Calculated properties

Al3P2As (Pmm2); PBE; electron effective mass m*: 0.31 m₀
SnSe, 2D form, biaxial in-plane strain ε = +1%; PBE (remark: doubtful); electron effective mass m*: 0.16 m₀
FeBi$_2$ScO$_6$ (R3), (0001)-plane biaxial strain: +3%; mBJ (remark: doubtful); electron effective mass m*: 5.83 m₀
K$_3$TeF (Pm$\bar{3}$m), +2.4% biaxial strain in (001), no Poisson relaxation; PBE+D3(BJ); electron effective mass m*: 0.27 m₀
SnZrBa$_2$O$_6$ (P4/mmm); optB88-vdW; electron effective mass m*: 0.30 m₀
MgCdZnO3 (P3m1), -2% biaxial strain in the (11-20) plane; LDA; electron effective mass m*: 0.21 m₀
PtZrS$_4$ (P$\bar{1}$); PBE+D3(BJ); electron effective mass m*: 0.90 m₀
GaAlSb2 (Ima2); PBEsol; electron effective mass m*: 0.04 m₀
ScGa3Al4N8 (Cm); LDA; electron effective mass m*: 0.27 m₀
GeTe, sheet; PBE (remark: doubtful); electron effective mass m*: 0.13 m₀
ordered Sn$_{0.5}$Si$_{0.5}$O$_2$ (C2), at a pressure of 4 GPa; PBE+D3(BJ); electron effective mass m*: 0.53 m₀
NiBaF$_4$ (Cmc2$_1$), +0.75% [100] uniaxial strain; vdW-DF (remark: doubtful); electron effective mass m*: 1.83 m₀